When the (001) surface plane of orthorhombic PdAu₂Al₆ (Immm, No. 71) (slab thickness = 12.6 Å) is calculated with r²SCAN+rVV10 (remark: doubtful: it includes the strain energy of another functional's geometry), the surface energy γ is 1.46 J/m^2.
When the (100) surface of Ag2GeTe3 (Imm2) (8.9 Å film) is calculated with GGA-PBEsol, the surface energy γ is 0.27 J/m^2.
We ran WC on the (100) surface plane of tetragonal NbPd₄ (I4/m, No. 87) (slab thickness = 15.6 Å) (remark: doubtful: it includes the strain energy of another functional's geometry) and found that its surface energy γ is 2.36 J/m^2.
We ran vdW-DF3-opt1 on the (010) surface of SrMgZn2F8 (Cmmm) (3.5 Å film) (remark: doubtful: it includes the strain energy of another functional's geometry) and found that its surface energy γ is 0.74 J/m^2.
We ran AM05 on the (010) surface plane of monoclinic NbWAl₆ (C2/m, No. 12) (slab thickness = 7.7 Å) (remark: doubtful: it includes the strain energy of another functional's geometry) and found that its surface energy γ is 2.11 J/m^2.
When the (11-20) surface of LaNi2In (R-3m) (6.6 Å film) is calculated with MACE-MPA-0 (machine-learned potential), the surface energy γ is 1.03 J/m^2.
We ran EAM (force field) on the (110) surface of Ni (Fm-3m) (4.9 Å film) and found that its surface energy γ is 2.05 J/m^2. As measured, Ni (Fm-3m) has a mean surface energy of 1.86 J/m².
When the (11-20) surface of MgZn3Se3Te (R3m) (10.3 Å film) is calculated with HSE, the surface energy γ is 0.33 J/m^2.
When the (010) surface plane of orthorhombic Ta₅Pd (Cmmm, No. 65) (slab thickness = 13.5 Å) is calculated with PET-MAD-S 1.6 (machine-learned potential), the surface energy γ is 2.97 J/m^2.
When the (0001) surface plane of rhombohedral MgCu₂Zn₄ (R-3m, No. 166) (slab thickness = 12.4 Å) is calculated with GGA-PBEsol, the surface energy γ is 1.21 J/m^2.
We ran r²SCAN on the (101) surface plane of tetragonal AuAlS₂ (P4₂/m, No. 84) (slab thickness = 4.2 Å) and found that its surface energy γ is 0.42 J/m^2.
We ran r²SCAN on the (10-10) surface plane of trigonal Rh₂Pd₇ (P-31m, No. 162) (slab thickness = 12.3 Å) and found that its surface energy γ is 2.00 J/m^2.
We ran r²SCAN+SOC on the (110) surface plane of B2 VRu (slab thickness = 8.4 Å) and found that its surface energy γ is 2.45 J/m^2.
When the (001) surface plane of orthorhombic LaIrIn₂ (Cmcm, No. 63) (slab thickness = 8.1 Å) is calculated with HSE (remark: doubtful: it includes the strain energy of another functional's geometry), the surface energy γ is 1.18 J/m^2.
We ran PET-OMat-S (machine-learned potential) on the (110) surface plane of tetragonal Y₄Au₃Zn (P4/mmm, No. 123) (slab thickness = 12.6 Å) and found that its surface energy γ is 0.90 J/m^2.
We ran r²SCAN on the (11-20) surface plane of hexagonal Nb₂CSi (P6₃/mmc, No. 194) (slab thickness = 6.4 Å) and found that its surface energy γ is 2.49 J/m^2.
When the (001) surface plane of tetragonal Pd₄P (I4₁/a, No. 88) (slab thickness = 8.3 Å) is calculated with r²SCAN, the surface energy γ is 1.55 J/m^2.
We ran EAM (force field) on the (010) surface plane of orthorhombic FeCo₃Pd₃ (Imm2, No. 44) (slab thickness = 3.5 Å) and found that its surface energy γ is 1.87 J/m^2.
We ran SevenNet-0 (machine-learned potential) on the (11-20) surface of TaCrB4 (P6/mmm) (6.1 Å film) and found that its surface energy γ is 1.97 J/m^2.
We ran MACE-MPA-0 (machine-learned potential) on the (11-20) surface plane of trigonal HfZrCTe (P-3m1, No. 164) (slab thickness = 5.2 Å) and found that its surface energy γ is 1.49 J/m^2.
When the (001) surface plane of orthorhombic Zr₃CoSi₂ (Pnma, No. 62) (slab thickness = 10.3 Å) is calculated with LDA (remark: doubtful: it includes the strain energy of another functional's geometry), the surface energy γ is 2.06 J/m^2.
We ran r²SCAN on the (10-10) surface of Ti2N (P-31m) (11.8 Å film) and found that its surface energy γ is 2.44 J/m^2.
When the (110) surface plane of cubic RhNiCuZn (F-43m, No. 216) (slab thickness = 6.1 Å) is calculated with r²SCAN, the surface energy γ is 1.82 J/m^2.
When the (11-20) surface of Ti2PtAgAl2 (P-6m2) (8.8 Å film) is calculated with HSE (remark: doubtful: it includes the strain energy of another functional's geometry), the surface energy γ is 1.77 J/m^2.